According to PET-OMat-S (machine-learned potential), In2PAs [P-4m2, tetragonal] (+1.5% uniaxial strain along [001]) has a wavenumber of the lowest-lying optical phonon at the Brillouin zone centre (negative if imaginary) of 59.76 1/cm.
At the PBEsol level, MgGeN2 [P3m1, trigonal] shows a bulk modulus B of 139 GPa.
According to HSE06, InAlPSb [Pmm2] (+4.5% shear strain between [010] and [100]) has a calculated Eg of 0.71 eV.
At the LDA level, Sc3LaN [Pm-3m] shows a mean atomic volume of 18.7 A^3/atom.
According to PBE+D3, SnSiO4 [Cmmm, orthorhombic] (+2% biaxial strain in the (001) plane) has an E_strain of 8.994 meV/atom and an average in-plane stress (σxx + σyy)/2 (tensile > 0) of 6.800 GPa.
According to PBE, a sheet of WSe2 has a wavenumber of the lowest-lying optical phonon at the Brillouin zone centre (negative if imaginary) of 148.7 1/cm.
According to PBEsol, CoAsO3 [R3c, rhombohedral] has a unit-cell parameter a of 5.239 Å, a unit-cell edge length c of 13.06 Å, a density of 5.836 g/cm3 and an average distance from each atom to its closest neighbor of 1.902 Å.
At the PBEsol level, PbPd3Se4 [Pmmm] (on the lattice of PbPd3S4) shows a density of electronic states g(E) within roughly 0.2 eV on either side of the Fermi level of 0.300 states/eV per atom.
According to LDA, grattarolaite (Fe3PO7) [R3m] (remark: not the ground state) has a net magnetization of 1.36 μB/atom.
At the LDA level, WS2 [P63/mmc, hexagonal] (+3% biaxial strain in the (0001) plane) shows an E_strain of 28.17 meV/atom and an average in-plane stress (σxx + σyy)/2 (tensile > 0) of 8.566 GPa.
At the LDA level, δ3-MoN (-0.5% biaxial strain in the (0001) plane) shows a density of electronic states g(E) within roughly 0.4 eV on either side of the Fermi level of 0.413 states/eV per atom.
At the r2SCAN level, Na2ScNiF7 [Imma, orthorhombic] shows a largest local spin magnetic moment μ_spin of 1.760 Bohr magnetons.
According to MACE-MPA-0 (machine-learned potential), W4MoC5 [Cm, monoclinic] (-3% uniaxial strain along [010]) has an E_strain of 19.29 meV/atom and a uniaxial tensile stress (negative in compression) of -20.50 GPa.
According to PBEsol, Co2HfSi2 [I4/mmm] (+1.2% biaxial strain in the (001) plane) has a density of electronic states g(E) within roughly 0.2 eV on either side of the Fermi level of 0.567 states/eV per atom, an E_strain of 4.182 meV/atom and an average in-plane stress (σxx + σyy)/2 (tensile > 0) of 3.867 GPa.
At the PBE0@PBE level, Ga2AlAs2Sb [Imm2, orthorhombic] (+2.25% uniaxial strain along [100]) shows a calculated Eg of 1.60 eV.
At the MACE-MPA-0 (machine-learned potential) level, Ta2NbSi6 [C222, orthorhombic] shows a mean atomic volume of 14.5 A^3/atom.
At the PET-OMat-S (machine-learned potential) level, LiAlS2 [P3m1] shows a wavenumber of the lowest-lying optical phonon at the Brillouin zone centre (negative if imaginary) of 92.49 1/cm.
According to PBEsol, zinc-blende InP [F-43m] (+2% uniaxial strain along [111]) has a hole conductivity effective mass (directional harmonic mean) of 0.101 m0, an E_strain of 3.334 meV/atom and a uniaxial tensile stress (negative in compression) of 2.133 GPa. Measurements on unstrained InP (F-43m) find a hole mass of 0.6 m_e (298 K, density-of-states).
According to GFN1-xTB (tight binding), SnSi5C6 [P3m1, trigonal] (at 4.5 GPa) has a wavenumber of the lowest-lying optical phonon at the Brillouin zone centre (negative if imaginary) of 79.17 1/cm.
According to PET-OMAD-S (machine-learned potential), AgCu [P3m1, trigonal] (-1.5% biaxial strain in the (11-20) plane) has an E_strain of 3.244 meV/atom and an average in-plane stress (σxx + σyy)/2 (tensile > 0) of -2.302 GPa.
According to optB88-vdW, ReTcO6 [P4/mmm] has a c33 of 603.2 GPa and a c44 of 65.12 GPa.
According to PBEsol, PbHgSSe [P3m1, trigonal] has a CBM effective mass of 0.10 m0.
At the PBE level, fluorite-type PtAl2 [Fm-3m, cubic] shows a bulk modulus B of 130 GPa.
According to r2SCAN+rVV10, CrS2 [P-3m1] has a net magnetization of 0.72 μB/atom.
At the PBEsol level, a sheet of AlCoP2S6 shows an E_vac − E_CBM of 3.85 eV.
At the revPBE level, ZrTa2C3 [P-3m1, trigonal] shows a calculated Eg of 0.00 eV.
According to SevenNet-0 (machine-learned potential), CaCH2Se3Cl [C2/m] has an E_form of -0.53 eV/atom.
At the LDA level, EuPbTi2O6 [I-42m, tetragonal] shows a calculated Eg of 0.00 eV.
According to LDA, a sheet of SnO (+3% uniaxial strain along a shortest lattice vector) has an ionization potential of 5.65 eV.
At the PBEsol level, hcp Li [P63/mmc, hexagonal] shows a density of electronic states g(E) within roughly 0.2 eV on either side of the Fermi level of 0.491 states/eV per atom and an average Fermi velocity of 7.873 10⁵ m/s.
According to r2SCAN, VC [Fm-3m, cubic] (on the lattice of TiC) (remark: without LO-TO splitting) has a highest Γ-point phonon frequency of 381 1/cm.
At the r2SCAN level, PbSrSn2O6 [P-6m2, hexagonal] (at 1.5 GPa) shows a mean atomic volume of 14.9 A^3/atom.